Calculated properties

We ran r2SCAN+rVV10 on half-Heusler PbPdZr and found that its volumetric elastic modulus is 124 GPa, its modulus of elasticity in shear is 54 GPa and its Young's modulus is 142 GPa.

When the strontium indium nitride Sr2InN in Cmcm, no. 63 is calculated with r2SCAN+rVV10, the volumetric elastic modulus is 41 GPa, the modulus of elasticity in shear is 26 GPa and the Young's modulus is 65 GPa.

When the radium beryllium selenide RaBeSe2 in C2/c, no. 15 is calculated with r2SCAN+rVV10, the volumetric elastic modulus is 42 GPa, the modulus of elasticity in shear is 19 GPa and the Young's modulus is 49 GPa.

We ran r2SCAN on the titanium niobium germanide Ti3Nb2Ge3 in P63/mcm, no. 193 and found that its volumetric elastic modulus is 149 GPa, its modulus of elasticity in shear is 67 GPa and its Young's modulus is 176 GPa.

When the Pt-Sn compound Pt5Sn in P-62m, no. 189 is calculated with r2SCAN, the volumetric elastic modulus is 235 GPa, the modulus of elasticity in shear is 42 GPa and the Young's modulus is 119 GPa.

When CoSn17Se35F in Cm is calculated with r2SCAN+rVV10, the volumetric elastic modulus is 32 GPa, the modulus of elasticity in shear is 19 GPa and the Young's modulus is 48 GPa.

When KAcRh4As4 in P4/mmm is calculated with r2SCAN+rVV10, the volumetric elastic modulus is 73 GPa, the modulus of elasticity in shear is 39 GPa and the Young's modulus is 99 GPa.